{"formula": "Sc2Rh5GeB2", "sg": "P4/mbm", "case": "holes", "xc": "r2SCAN+SOC", "remark": "The undoped crystal's own electrons and holes change the coefficient by 10 μV/K or more up to 10²¹ per cm³ at 300 K, up to 10²¹ at 600 K and up to 10²¹ at 900 K, and the second set's often at heavier doping and lower temperature too. Those values, of which some even have their sign reversed, hang on the overlap, and on giving electrons and holes the same relaxation time. r2SCAN can close a real gap. HSE06 gives these bands no gap", "Seebeck coefficient at 300 K (doping 1e+18 per cm³) [μV/K]": -13, "Seebeck coefficient at 300 K (doping 1e+19 per cm³) [μV/K]": -13, "Seebeck coefficient at 300 K (doping 1e+20 per cm³) [μV/K]": -13, "Seebeck coefficient at 300 K (doping 1e+21 per cm³) [μV/K]": -13}
{"formula": "Nb2C", "sg": "P-3m1, no. 164", "case": "p-type conduction", "xc": "r2SCAN+SOC", "remark": "The undoped crystal's own electrons and holes change the coefficient by 10 μV/K or more up to 10²¹ per cm³ at 300 K, up to 10²¹ at 600 K and up to 10²¹ at 900 K, and the second set's often at heavier doping and lower temperature too. Those values, of which some even have their sign reversed, hang on the overlap, and on giving electrons and holes the same relaxation time. r2SCAN can close a real gap. HSE06 gives these bands no gap", "Seebeck coefficient at 300 K (doping 1e+18 per cm³) [μV/K]": -24, "Seebeck coefficient at 300 K (doping 1e+19 per cm³) [μV/K]": -24, "Seebeck coefficient at 300 K (doping 1e+20 per cm³) [μV/K]": -24, "Seebeck coefficient at 300 K (doping 1e+21 per cm³) [μV/K]": -18}
{"formula": "arsenopyrite-type RuSbS", "case": "p-type conduction", "xc": "r2SCAN+SOC", "remark": "The undoped crystal's own electrons and holes change the coefficient by 10 μV/K or more up to 10¹⁹ per cm³ at 900 K, and the second set's often at heavier doping and lower temperature too. Those values hang on the gap, and on giving electrons and holes the same relaxation time. r2SCAN usually makes a gap too narrow. HSE06 gives these bands a gap of 1.49 eV", "Seebeck coefficient at 300 K (doping 1e+18 per cm³) [μV/K]": 636, "Seebeck coefficient at 300 K (doping 1e+19 per cm³) [μV/K]": 440, "Seebeck coefficient at 300 K (doping 1e+20 per cm³) [μV/K]": 262, "Seebeck coefficient at 300 K (doping 1e+21 per cm³) [μV/K]": 116}
{"formula": "GeIrTe", "sg": "P21/c, no. 14", "case": "n-type carriers", "xc": "r2SCAN+SOC", "remark": "The undoped crystal's own electrons and holes change the coefficient by 10 μV/K or more up to 10¹⁸ per cm³ at 900 K, and the second set's often at heavier doping and lower temperature too. Those values hang on the gap, and on giving electrons and holes the same relaxation time. r2SCAN usually makes a gap too narrow. HSE06 gives these bands a gap of 1.32 eV", "Seebeck coefficient at 300 K (doping 1e+18 per cm³) [μV/K]": -430, "Seebeck coefficient at 300 K (doping 1e+19 per cm³) [μV/K]": -250, "Seebeck coefficient at 300 K (doping 1e+20 per cm³) [μV/K]": -154, "Seebeck coefficient at 300 K (doping 1e+21 per cm³) [μV/K]": -93}
{"formula": "As5Te7I", "sg": "Cm, no. 8", "case": "p-type conduction", "xc": "HSE06+SOC", "Seebeck coefficient at 300 K (doping 1e+18 per cm³) [μV/K]": 557, "Seebeck coefficient at 300 K (doping 1e+19 per cm³) [μV/K]": 361, "Seebeck coefficient at 300 K (doping 1e+20 per cm³) [μV/K]": 176, "Seebeck coefficient at 300 K (doping 1e+21 per cm³) [μV/K]": 23}
{"formula": "Ge(SO3)2", "sg": "P21/c, no. 14", "case": "n-type carriers", "xc": "HSE06+SOC", "Seebeck coefficient at 300 K (doping 1e+18 per cm³) [μV/K]": -432, "Seebeck coefficient at 300 K (doping 1e+19 per cm³) [μV/K]": -239, "Seebeck coefficient at 300 K (doping 1e+20 per cm³) [μV/K]": -83}
{"formula": "double perovskite La2ZnPtO6", "case": "p-type conduction", "xc": "HSE06+SOC", "Seebeck coefficient at 300 K (doping 1e+18 per cm³) [μV/K]": 586, "Seebeck coefficient at 300 K (doping 1e+19 per cm³) [μV/K]": 389, "Seebeck coefficient at 300 K (doping 1e+20 per cm³) [μV/K]": 201, "Seebeck coefficient at 300 K (doping 1e+21 per cm³) [μV/K]": 66}
{"formula": "monoclinic ZrO2", "sg": "P21/c", "case": "holes", "xc": "r2SCAN+SOC", "Seebeck coefficient at 300 K (doping 1e+18 per cm³) [μV/K]": 687, "Seebeck coefficient at 300 K (doping 1e+19 per cm³) [μV/K]": 488, "Seebeck coefficient at 300 K (doping 1e+20 per cm³) [μV/K]": 293, "Seebeck coefficient at 300 K (doping 1e+21 per cm³) [μV/K]": 106}
{"formula": "BaPdAs2", "sg": "Cmcm", "case": "electrons", "xc": "HSE06+SOC", "Seebeck coefficient at 300 K (doping 1e+18 per cm³) [μV/K]": 0, "Seebeck coefficient at 300 K (doping 1e+19 per cm³) [μV/K]": 0, "Seebeck coefficient at 300 K (doping 1e+20 per cm³) [μV/K]": 1, "Seebeck coefficient at 300 K (doping 1e+21 per cm³) [μV/K]": 2}
{"formula": "Bi5CuS8", "sg": "C2, no. 5", "case": "n-type carriers", "xc": "HSE06+SOC", "Seebeck coefficient at 300 K (doping 1e+18 per cm³) [μV/K]": -353, "Seebeck coefficient at 300 K (doping 1e+19 per cm³) [μV/K]": -170, "Seebeck coefficient at 300 K (doping 1e+20 per cm³) [μV/K]": -44}
{"formula": "monoclinic BaBiO3", "sg": "C2/m", "case": "holes", "xc": "r2SCAN+SOC", "remark": "The undoped crystal's own electrons and holes change the coefficient by 10 μV/K or more up to 10¹⁸ per cm³ at 300 K, up to 10²⁰ at 600 K and up to 10²⁰ at 900 K, and the second set's often at heavier doping and lower temperature too. Those values, of which some even have their sign reversed, hang on the gap, and on giving electrons and holes the same relaxation time. r2SCAN usually makes a gap too narrow. HSE06 gives these bands a gap of 0.59 eV", "Seebeck coefficient at 300 K (doping 1e+18 per cm³) [μV/K]": 384, "Seebeck coefficient at 300 K (doping 1e+19 per cm³) [μV/K]": 433, "Seebeck coefficient at 300 K (doping 1e+20 per cm³) [μV/K]": 240, "Seebeck coefficient at 300 K (doping 1e+21 per cm³) [μV/K]": 66}
{"formula": "TiSnGeO6", "sg": "P-31c, no. 163", "case": "n-type carriers", "xc": "HSE06+SOC", "Seebeck coefficient at 300 K (doping 1e+18 per cm³) [μV/K]": -534, "Seebeck coefficient at 300 K (doping 1e+19 per cm³) [μV/K]": -338, "Seebeck coefficient at 300 K (doping 1e+20 per cm³) [μV/K]": -156, "Seebeck coefficient at 300 K (doping 1e+21 per cm³) [μV/K]": -47}
{"formula": "SrIr2Ge2", "sg": "I4/mmm", "case": "electrons", "xc": "HSE06+SOC", "Seebeck coefficient at 300 K (doping 1e+18 per cm³) [μV/K]": -1, "Seebeck coefficient at 300 K (doping 1e+19 per cm³) [μV/K]": -1, "Seebeck coefficient at 300 K (doping 1e+20 per cm³) [μV/K]": -1, "Seebeck coefficient at 300 K (doping 1e+21 per cm³) [μV/K]": 0}
{"formula": "ordered SnTe0.25S0.75", "sg": "Pm, no. 6", "case": "p-type conduction", "xc": "HSE06+SOC", "Seebeck coefficient at 300 K (doping 1e+18 per cm³) [μV/K]": 466, "Seebeck coefficient at 300 K (doping 1e+19 per cm³) [μV/K]": 267, "Seebeck coefficient at 300 K (doping 1e+20 per cm³) [μV/K]": 77}
{"formula": "ordered ZnSe0.8S0.2", "sg": "R3m, no. 160", "case": "p-type conduction", "xc": "r2SCAN+SOC", "Seebeck coefficient at 300 K (doping 1e+18 per cm³) [μV/K]": 442, "Seebeck coefficient at 300 K (doping 1e+19 per cm³) [μV/K]": 252, "Seebeck coefficient at 300 K (doping 1e+20 per cm³) [μV/K]": 106, "Seebeck coefficient at 300 K (doping 1e+21 per cm³) [μV/K]": 44}
{"formula": "TlTbTe2", "sg": "R-3m, no. 166", "case": "p-type conduction", "xc": "r2SCAN+SOC", "remark": "The undoped crystal's own electrons and holes change the coefficient by 10 μV/K or more up to 10¹⁸ per cm³ at 900 K, and the second set's often at heavier doping and lower temperature too. Those values hang on the gap, and on giving electrons and holes the same relaxation time. r2SCAN usually makes a gap too narrow. In the DFT code and without spin-orbit coupling, HSE06 gives these bands a gap of 0.94 eV", "Seebeck coefficient at 300 K (doping 1e+18 per cm³) [μV/K]": 286, "Seebeck coefficient at 300 K (doping 1e+19 per cm³) [μV/K]": 116, "Seebeck coefficient at 300 K (doping 1e+20 per cm³) [μV/K]": 34}
{"formula": "Bi2GeO5", "sg": "Cmc21, no. 36", "case": "n-type carriers", "xc": "HSE06+SOC", "Seebeck coefficient at 300 K (doping 1e+18 per cm³) [μV/K]": -445, "Seebeck coefficient at 300 K (doping 1e+19 per cm³) [μV/K]": -252, "Seebeck coefficient at 300 K (doping 1e+20 per cm³) [μV/K]": -97, "Seebeck coefficient at 300 K (doping 1e+21 per cm³) [μV/K]": -14}
{"formula": "BiInTe2", "sg": "R3m", "case": "holes", "xc": "HSE06+SOC", "Seebeck coefficient at 300 K (doping 1e+18 per cm³) [μV/K]": 15, "Seebeck coefficient at 300 K (doping 1e+19 per cm³) [μV/K]": 33, "Seebeck coefficient at 300 K (doping 1e+20 per cm³) [μV/K]": 69, "Seebeck coefficient at 300 K (doping 1e+21 per cm³) [μV/K]": 31}
{"formula": "orthorhombic KNbO3", "case": "n-type carriers", "xc": "HSE06+SOC", "Seebeck coefficient at 300 K (doping 1e+18 per cm³) [μV/K]": -426, "Seebeck coefficient at 300 K (doping 1e+19 per cm³) [μV/K]": -236, "Seebeck coefficient at 300 K (doping 1e+20 per cm³) [μV/K]": -93, "Seebeck coefficient at 300 K (doping 1e+21 per cm³) [μV/K]": -61}
{"formula": "Ga3AsSe3", "sg": "Cm, no. 8", "case": "p-type conduction", "xc": "r2SCAN+SOC", "remark": "The undoped crystal's own electrons and holes change the coefficient by 10 μV/K or more up to 10¹⁸ per cm³ at 900 K, and the second set's often at heavier doping and lower temperature too. Those values hang on the gap, and on giving electrons and holes the same relaxation time. r2SCAN usually makes a gap too narrow. HSE06 gives these bands a gap of 1.31 eV", "Seebeck coefficient at 300 K (doping 1e+18 per cm³) [μV/K]": 593, "Seebeck coefficient at 300 K (doping 1e+19 per cm³) [μV/K]": 395, "Seebeck coefficient at 300 K (doping 1e+20 per cm³) [μV/K]": 200, "Seebeck coefficient at 300 K (doping 1e+21 per cm³) [μV/K]": 35}
{"formula": "Sr5CaTe6", "sg": "C2/m", "case": "electrons", "xc": "HSE06+SOC", "Seebeck coefficient at 300 K (doping 1e+18 per cm³) [μV/K]": -478, "Seebeck coefficient at 300 K (doping 1e+19 per cm³) [μV/K]": -283, "Seebeck coefficient at 300 K (doping 1e+20 per cm³) [μV/K]": -113, "Seebeck coefficient at 300 K (doping 1e+21 per cm³) [μV/K]": -24}
{"formula": "ZnGaAlSe4", "sg": "I-4, no. 82", "case": "p-type conduction", "xc": "HSE06+SOC", "Seebeck coefficient at 300 K (doping 1e+18 per cm³) [μV/K]": 530, "Seebeck coefficient at 300 K (doping 1e+19 per cm³) [μV/K]": 339, "Seebeck coefficient at 300 K (doping 1e+20 per cm³) [μV/K]": 177, "Seebeck coefficient at 300 K (doping 1e+21 per cm³) [μV/K]": 69}
{"formula": "ZnHfO3", "sg": "R-3c, no. 167", "case": "p-type conduction", "xc": "r2SCAN+SOC", "Seebeck coefficient at 300 K (doping 1e+18 per cm³) [μV/K]": 650, "Seebeck coefficient at 300 K (doping 1e+19 per cm³) [μV/K]": 452, "Seebeck coefficient at 300 K (doping 1e+20 per cm³) [μV/K]": 256, "Seebeck coefficient at 300 K (doping 1e+21 per cm³) [μV/K]": 94}
{"formula": "Ca2MgBiN", "sg": "P4/mmm, no. 123", "case": "p-type conduction", "xc": "r2SCAN+SOC", "remark": "The undoped crystal's own electrons and holes change the coefficient by 10 μV/K or more up to 10²⁰ per cm³ at 300 K, up to 10²⁰ at 600 K and up to 10²⁰ at 900 K, and the second set's often at heavier doping and lower temperature too. Those values hang on the overlap, and on giving electrons and holes the same relaxation time. r2SCAN can close a real gap. HSE06 gives these bands no gap", "Seebeck coefficient at 300 K (doping 1e+18 per cm³) [μV/K]": 23, "Seebeck coefficient at 300 K (doping 1e+19 per cm³) [μV/K]": 33, "Seebeck coefficient at 300 K (doping 1e+20 per cm³) [μV/K]": 45, "Seebeck coefficient at 300 K (doping 1e+21 per cm³) [μV/K]": 19}